Simulation summary

Calculations on CH3OH(ad) → CH3O(ad) + H(ad) on EtCp/Rh(211) (EtCp precoverage 1.7 × 10¹⁴ cm⁻²) (supercell area of 1.78 nm²) with optB88-vdW//rev-vdW-DF2 (remark: the same calculation in rev-vdW-DF2 missed its lab check on clean surfaces' barriers) yield an ETS − EIS, with the adsorbed reactant as initial state of 0.63 eV and an ETS − E(separately adsorbed products) of 1.12 eV.
Calculations on the reaction Ir(CH2CHCH2)3* → Ir(CH2CHCH2)2(CH2CCH2)* + H* on Ir(111) precovered with 3.1 CH2CHCH2 per nm² (1.61 nm² cell) with rev-vdW-DF2 (remark: this method missed its lab check on clean surfaces' barriers) yield an ETS − EIS, with the adsorbed reactant as initial state of 0.69 eV.
With rev-vdW-DF2, we obtain for the reaction CHNH2* → CHNH* + H* on Si-terminated Mo5Si3(110) (remark: this method missed its lab check) an ETS − EIS, with the adsorbed reactant as initial state of 1.23 eV.
Calculations on the elementary step CHCN* → CH* + CN* on CoSi2(110) with mixed Co/Si termination with optB88-vdW//rev-vdW-DF2 (remark: the same calculation in rev-vdW-DF2 missed its lab check; the barrier may be too low, as DFT didn't follow the whole path) yield an ETS − EIS, with the adsorbed reactant as initial state of 1.19 eV.